Simulation summary

trigonal Al₂InN₃ (P3̄m1, no. 164) was studied in DFT (PBEsol), where its total (electronic + ionic) dielectric constant equals 25.5.